Computed values

1. ZnSnAs₂ (zinc tin arsenide) (#156), (112̄0)-oriented surface, 8.4 Å slab: DFT (LDA) surface energy per unit area 0.64 J/m2
2. IrCu (#166): DFT-PBEsol volume 13.0 Å3/atom
3. SnGeCr₂Te₆, nanosheet: DFT-PBE (remark: doubtful: it includes the strain energy of another functional's geometry) E_f -0.13 eV per atom
4. GaYO₃ (#167): LAK conduction-band effective mass 0.55 m_0
5. Ba₂AlSb (#38): PET-OMat-S (machine-learned potential) (remark: without LO-TO splitting) highest optical phonon frequency at Γ 211 cm⁻¹
6. HfTa₂C₃ (#139), (0 0 1)-oriented surface, 6.7 Å slab: DFT-PBEsol surface energy per unit area 1.90 J/m2
7. Pd₂InSb, (100)-oriented slab, film thickness ~8 Å, plane indexed on the ordered lattice: WC density of states within about 0.2 eV of the Fermi energy 0.449 states/eV per atom
8. GeSi₂N₄ (#122): PBEsol0 calculated widest gap in the density of states around EF 5.353 eV, calculated gap between the highest occupied and lowest unoccupied levels 5.353 eV
9. RhPtCo₃Al₁₀ (#6), neutral platinum-on-cobalt antisite defect (Pt_Co) (next to 8 Al, 1 Co and 1 Rh), 30-atom host supercell: DFT (r2SCAN) density of states within about 0.4 eV of the Fermi energy 0.365 states/eV per atom
10. ThCu₂Ge₂ (#139), (1 0 0)-oriented surface, 4.1 Å slab: DFT (r2SCAN) (remark: doubtful: it includes the strain energy of another functional's geometry) surface energy per unit area 1.46 J/m2
11. ZrSiO₄ (zirconium silicate) (#216): PW91 E_f -2.95 eV per atom [expt.: ZrSiO4 (tetragonal, I41/amd): formation enthalpy -1990 kJ/mol]
12. orthorhombic palladium monosilicide: rev-vdW-DF2 density of states within about 0.2 eV of the Fermi energy 0.232 states/eV per atom